Formula	System	Theory	Remark	Diffusion energy barrier [eV]
additional O atom in a-Ta50Si20N30	in one cell, at the highest saddle of the easiest endless path, with nearby atoms Ta 2.02, Ta 2.17, Ta 2.27 Å away, without zero-point energy	PBEsol on rescaled r2SCAN geometries	not checked against measurements; a site's energy may be too low, if the glass itself settled; a most stable site has a host atom moved to another place, and a lower one may have been missed; for H in metallic glasses such barriers are mostly above the measured ones; a learned potential made the glass	2.24
additional S atom in a-TaN	in one cell, at the highest saddle of the easiest endless path, with nearby atoms N 1.61, Ta 2.33, Ta 2.34, Ta 2.80 Å away, without zero-point energy	PBEsol on rescaled r2SCAN geometries	not checked against measurements; the glass itself settled at a site, which makes this unsure; the glass itself settled at a saddle, which makes this unsure; a most stable site has a host atom moved to another place, and a lower one may have been missed; one hop may have a higher saddle; for H in metallic glasses such barriers are mostly above the measured ones; a learned potential made the glass	5.10